First-principles data

## wurtzite GaN containing 33.3 at.% scandium relative to total cations, zero stress, one Ga₃₂Sc₁₆N₄₈ special quasirandom structure (SQS)
HSE06 on r²SCAN+rVV10 geometries results
remark: this method missed its lab check
calculated band gap (counting any defect levels): 3.74 eV